Calculated properties

H-covered Si(110), reaction H* + H* → H2(g) (recombinative desorption) at two bonded surface atoms (Si-H and Si-H), 1.25 nm² cell
functional: transition-state theory on rev-vdW-DF2//r2SCAN+rVV10
remark: r2SCAN+rVV10 missed its lab check on barriers
common logarithm of the reaction rate constant over the barrier (s⁻¹) at T = 400 °C: -6.2
common logarithm of the reaction rate constant over the barrier (s⁻¹) at T = 600 °C: -1.6
common logarithm of the reaction rate constant over the barrier (s⁻¹) at T = 800 °C: 1.2
common logarithm of the reaction rate constant over the barrier (s⁻¹) at T = 1000 °C: 3.2

uncovered W(110) surface, reaction SiMe3* → SiMe2* + Me* (further dissociation; following SiMe3(NMe2) → SiMe3* + NMe2*; the grafted Si is bonded to three W of the surface), periodic surface cell, 1.13 nm²
functional: transition-state theory on r2SCAN+rVV10
remark: not checked against measurements
common logarithm of the reaction rate constant over the barrier (s⁻¹) at T = 100 °C: 6.6
common logarithm of the reaction rate constant over the barrier (s⁻¹) at T = 200 °C: 7.9
common logarithm of the reaction rate constant over the barrier (s⁻¹) at T = 300 °C: 8.8
common logarithm of the reaction rate constant over the barrier (s⁻¹) at T = 400 °C: 9.5